According to ωB97X-D3(BJ), gaseous TaF5(SMe2)⁻ (doublet, anion of: (dimethyl sulfide)pentafluorotantalum) has a maximum F-Ta-S angle of 178 deg.